amorphous SiBCN (hydrogen content 8 at.%, cell composition Si28B24N54C8H10), reaction B-C + H2O → B-OH + H-C of one molecule with one B-C bond, at one 1.59 Å bond picked for a low transition state, with the attacked B bonded to 2 N and 1 C, and the leaving C to 3 B and 1 Si at angles of 99°, 116° and 126° to the bond, in the product by r2SCAN+rVV10 (remark: the glass is a bond-switching model) → Bader atomic charge Q of the attacked boron centre 2.32 e, Bader charge on the leaving C atom -2.07 e, AIM charge on the oxygen atom from the reactant molecule -1.44 e, q_Bader(transferred H) 0.02 e